Simulation summary

| Compound | Space group | Method | Result |
|---|---|---|---|
| rhombohedral potassium fluoride KF<sub>3</sub> | R-3m, no. 166 | HSE06 hybrid DFT | clamped-ion dielectric permittivity ε(∞) 1.95; minimum optical phonon frequency at q = 0 30 cm-1; max. Gamma-point phonon frequency (incl. LO/TO splitting) 635 cm-1 |
| rhombohedral lithium gadolinium rhenium hydride LiGdReH<sub>6</sub> | R3m, no. 160 | r2SCAN meta-GGA | formation enthalpy -0.37 eV atom⁻¹ |
| LiCdPS4 | I-4 | r2SCAN meta-GGA | hydrostatic piezoelectric coefficient d<sub>h</sub> 0.0 pC/N; highest piezoelectric charge constant in shear 22.8 pC/N; max. thickness-shear k² 2.6 % |
| hexagonal CsKCO<sub>3</sub> | P6<sub>3</sub>/mmc, no. 194 | r2SCAN meta-GGA | net spin moment 0.00 μ_B/atom |